Within optB88-vdW//rev-vdW-DF2, the reaction HCOOH* → COOH* + H* on Mo(110) precovered with 2.7 N(CH3)2 per nm² (1.12 nm² cell) (remark: the same calculation in rev-vdW-DF2 missed its lab check on clean surfaces' barriers; any barrier to entering the layer is left out) is found to have a saddle-point energy with respect to the gaseous reactant of -1.22 eV.
Within RPBE//r2SCAN+rVV10, the removal of one surface atom as YBr3(g) on hydroxylated bixbyite Y2O3(111), with 3.1 bridging OH per nm², after replacing 3.1 OH per nm² by Br (1.94 nm² cell) (remark: not checked against measurements; an upper bound) is found to have a removal energy of the most easily removed site found, with surface species providing any ligands of 5.34 eV.
polar orthorhombic (Pca21) HfO2 with Sr on 3.12% of the cation sites and W on 3.12% of the cation sites (stress-free, one quasi-random Hf30SrWO64 cell, single domain, axis 1 the long one and 3 along the polarization as counted from fluorite) was studied in DFT-LDA (remark: not checked against measurements), where its elastic constant C11 equals 399 GPa, its elastic constant C22 equals 402 GPa, its elastic constant C33 equals 379 GPa, its elastic constant C23 equals 137 GPa, its elastic constant C13 equals 126 GPa and its elastic constant C12 equals 162 GPa.
the SiH3SiHSiH3–H bond-breaking step Si3H8* → SiH3SiHSiH3* + H* on Si-terminated t-MoSi2(112) with 1.8 C6H6 nm⁻² preadsorbed (supercell area of 1.65 nm²) was studied in r2SCAN+rVV10//rev-vdW-DF2 (remark: not checked against measurements; an adsorbed state may be short-lived), where its ΔE of reaction with adsorbates at infinite separation equals -0.85 eV.
Ca impurity in orthorhombic TiSi (titanium monosilicide) in Pnma (chemical potentials bounded by the elemental phases or spontaneous vacancy formation, competing compounds not considered) was studied in DFT (r2SCAN) (remark: this method missed its lab check; this route is in doubt), where its equilibrium E_a for Si-vacancy-assisted diffusion from the ground-state site, Ti-rich equals 3.32 eV and its equilibrium activation energy for diffusion by the Si vacancy mechanism, relative to its most stable site (Si-rich limit) equals 8.15 eV.
The band of the O-H stretch of weakly hydrogen-bonded OH bonded to Si (the 3rd highest in wavenumber of 3 such; one mode per cell) at the reacting site after the step O-H* + HfCp2Cl2 → O-Hf(C5H5)2Cl* + HCl on hydroxylated α-cristobalite SiO2(101) (single silanols, 4.9 OH/nm²) (1.6 nm² surface cell) was studied in DFT (PBEsol) (remark: not checked against measurements; the product may have lower forms), where its IR intensity per cell from the dynamic dipole normal to the surface equals 130 km/mol.
An O atom (neighbours Zn at 2.03 Å (which has 5 O), In at 2.15 Å (5 O), In at 2.16 Å (6 O), In at 2.21 Å (5 O)) in amorphous oxide with a metal composition of In:Ga:Zn = 5:1:6 (defect-free, melt-quenched sample 5, broadened by 1 eV, energy scale aligned to the experimental peak of ZnO) was studied in r2SCAN with a full core hole (remark: such values missed their lab check; a learned potential made the glass), where its photon energy at which the O K-edge absorption cross section first reaches 0.25 Mb equals 531.35 eV, its E_centroid (O K-edge XAS, 528–548 eV) equals 538.40 eV, its energy of the 1st of 4 peaks in the oxygen K-edge X-ray absorption spectrum equals 533.3 eV, its energy position of oxygen K-edge XANES peak 2 of 4 equals 537.3 eV, its O K-edge XAS peak energy E_peak (3rd of 4) equals 539.9 eV and its energy position of peak 4 of 4 in the O K-edge X-ray absorption near-edge structure equals 544.5 eV.
Within ωB97M-V/SMD//B3LYP-D4 with no outer waters, the [Ru(C5H7O2)2(H2O)2]⁺ cation in water (octahedral, doublet, ligand bound by 4 carbonyl O; ligand, in any protonation state: acetylacetonate) is found to have a lowest Wiberg bond order from Ru to the ligand's carbonyl O of 0.43, a highest Wiberg bond order from Ru to the ligand's carbonyl O of 0.50 and a Wiberg index of the ruthenium–water bond of 0.29.
the bond scission of adsorbed CH3NCH that gives CH2NCH* and H* on platinum (111) was studied in RPBE//rev-vdW-DF2, where its activation barrier relative to the adsorbed reactant equals 1.10 eV.
A complex of a magnesium atom occupying an aluminum lattice site and a carbon atom occupying an aluminum lattice site (Mg_Al–C_Al) in corundum (aluminum oxide) (charge -1, spin 1/2, about C1 symmetry, nucleus: C with 3 O at 1.37 to 1.41 Å, part of the defect and with the most spin) was studied in DD-PBE0 on HSE06 geometries, where its ¹³C Fermi contact term a equals 540 MHz, its anisotropic ¹³C HFC A_aniso (A∥ = A_iso + 2A_aniso) equals 83.2 MHz and its spin density integrated over the atom's Voronoi cell equals 0.720 electrons.
Within DFT (PBEsol), Ir at the coincidence interface of Mo(001) with TiN(001) (one solute atom per 0.79 nm², matched at 8:9 surface cells, rotated by 45°, TiN strained by -0.7% and -0.7%) (remark: the same calculation in r2SCAN missed its lab check; an idealized interface, with no sites tried inside the TiN) is found to have a Rice-Wang change in work of separation per solute atom, solute on the Mo fracture surface (negative if embrittling) of 1.14 eV.
Within HSE06 on r2SCAN geometries, an O atom (bonded to 3 Ga; 2.98 Å from the defect) at an O vacancy (charge +2; the missing O was bonded to 3 Ga; nearest metals Ga at 2.2 Å, Ga at 2.5 Å, Ga at 2.6 Å, Ga at 3.1 Å and Zn at 3.1 Å) in amorphous Ga-Zn-O with Ga:Zn = 5:1 (remark: such values missed their lab check; a learned potential made the glass) is found to have a ¹⁷O quadrupolar coupling constant C_Q of 6.23 MHz.
Within r2SCAN on HSE06 geometries, a palladium atom occupying a silicon lattice site (Pd_Si) in β-silicon nitride (charge -3, spin 1/2, about C1 symmetry, nucleus: N with 3 Si at 1.72 to 1.77 Å, 3.14 Å from the atom with the most spin) (remark: in a test radical the isotropic part was over 25% off the all-electron value) is found to have an isotropic hyperfine parameter A_iso of ¹⁴N of 5.82 MHz and a nitrogen-14 anisotropic hyperfine parameter (A∥ − a)/2 of 1.20 MHz.
Within r2SCAN+rVV10, a shorted capacitor of wurtzite Al0.67Sc0.33N (0001) between W(110) electrodes (8 cation planes thick, ordered alloy with zigzag chains of the rarer cation, bcc W strained to fit the film, abrupt single-domain model, with 1/3 N removed for each outermost cation at its top interface, polarized toward the top interface) (remark: not checked against measurements) is found to have an internal electric field along the film normal (positive along the polarization) of 0.9 MV/cm.
Within PBEsol on r2SCAN+rVV10 geometries, a short-circuited Ir(111)/Hf0.5Zr0.5O2(111)/Ir(111) capacitor with the film in the ferroelectric Pca2_1 phase (6 cation planes thick, ordered alloy, fcc Ir strained to fit the film, abrupt single-domain model, polarization counted from cubic fluorite, with 1/2 O removed and 1/2 F added for each outermost cation at its top interface, polarized away from the top interface) (remark: not checked against measurements) is found to have an internal electric field along the film normal (positive along the polarization) of 2.7 MV/cm.
Within DFT (r2SCAN), Re on Ta's site in amorphous Ta75Si25 (mean over sites) (remark: not checked against measurements; a learned potential made the glass) is found to have a substitution energy relative to bulk Re and bulk Ta of -0.46 eV.
a free-standing (011) film of 8 cation layers cut from polar orthorhombic (Pca21) Hf0.5Zr0.5O2 (polar axis c, Hf and Zr in alternate planes, with 1 NH3 taken up on each face per 37 Å² cell) was studied in r2SCAN+rVV10 (remark: not checked against measurements; the bare film is only metastable; it may have no barrier to the lower form; sensitive to the arrangement of H; only metastable), where its ionisation energy minus that of the adsorbate-free film (taken from the bulk valence band edge, mean of both sides) equals 0.33 eV.
the gas-phase ligand-exchange TS for ReCl5 + BH3 → ReHCl4 + BH2Cl (2-step triplet route, step 1) was studied in ωB97X-V, where its B–Cl separation for the bond created by the reaction equals 2.56 Å and its Mayer bond order for the boron–chlorine bond established in the course of the reaction equals 0.17.
the transition structure for the gas-phase insertion reaction between SiF4 and SiF2 to give SiF3SiF3 (on the S = 0 spin surface) was studied in ωB97X-D3(BJ), where its distance between the Si and F atoms of the bond being broken equals 1.79 Å, its Mayer bond order for the Si-F bond being cleaved equals 0.65, its incipient Si–Si bond length equals 2.40 Å, its forming Si···Si Mayer bond order equals 0.74, its Si-F distance (forming bond) equals 1.91 Å and its Mayer's bond order for the nascent silicon-fluorine bond equals 0.49.
An In atom (bonded to 6 O; 3.89 Å from the defect) at an O vacancy holding one H (charge -1; as H on metal; the missing O was bonded to 3 In; nearest metals In at 1.7 Å, In at 1.9 Å, In at 2.3 Å, Zn at 3.0 Å and In at 3.8 Å) in amorphous In-Zn-O with In:Zn = 5:1 was studied in HSE06 on r2SCAN geometries (remark: such values missed their lab check, which had only other elements; a learned potential made the glass; it may ionize in a larger cell; metals trap two of the electrons, and in HSE06 such forms are almost never as stable as charge +1), where its QCC C_Q for In-115 equals 335 MHz.
Within HISS + one-dimensional multiphonon theory with HSE06 coupling, a complex of a hydrogen interstitial defect and a tin atom occupying a gallium lattice site (H_i–Sn_Ga) in wurtzite gallium nitride (spin-polarized, total moment 0 μB at charge state +2 and 1 μB at charge state +1, not the lowest-energy structure but a metastable one at charge state +2) (remark: one charge is never the lowest (negative U); the pair isn't bound at some charges; one vibration describes it poorly; such values missed their lab check badly, and real capture can be far faster) is found to have a hole-capture cross section of the +1 charge state at 300 K, direct multiphonon process of 1e-24 cm².
An O atom (bonded to 2 In and 2 Zn; 2.28 Å from the defect) at an O vacancy holding two H (charge 0; as two H on metals; the missing O was bonded to 1 In, 1 Ga and 2 Zn; nearest metals Ga at 1.8 Å, Zn at 2.1 Å, In at 2.4 Å, Zn at 2.6 Å and Ga at 3.3 Å) in amorphous oxide with a metal composition of In:Ga:Zn = 1:1:4 was studied in DFT (r2SCAN) (remark: such values missed their lab check; a learned potential made the glass), where its ¹⁷O quadrupolar coupling constant C_Q equals 2.36 MHz and its asymmetry parameter of the nuclear quadrupole interaction equals 0.56.
A Zn atom (bonded to 4 O at 1.95 to 2.05 Å) in amorphous In-Zn oxide (In:Zn = 1:5) (defect-free, quenched sample 6) was studied in HSE06 on r2SCAN geometries (remark: such values missed their lab check; a learned potential made the glass), where its ⁶⁷Zn C_Q equals 15.7 MHz.
A C atom (bonded to H, C and N; C-C 1.36 Å, C-N 1.38 Å) of intact adsorbed pyrrole on clean (100) surface of germanium with p(2×2) ordering of buckled dimers (coverage 0.78 × 10¹⁴ cm⁻²) was studied in r2SCAN on r2SCAN+rVV10 geometries (remark: less sure, as electrons probably drifted into a level that the hole pulls down), where its net Bader charge of the core-ionized carbon atom, core-hole charge included equals -0.79 e and its ΔN_Bader of the adsorbate (core-hole state minus ground state, overestimates charge transfer) equals 0.31.